Computed values

compound  space group  method  calculated bandgap energy [eV]
K8MnGa4Al3O20H4  P1  HSE06  1.61
In2Mg2BaN4  P-3m1  r²SCAN  0.76